First-principles data

MACE-MPA-0 (machine-learned potential) predicts that HgMnS2 (space group P3m1) has a volume of 24.8 Å³ per atom.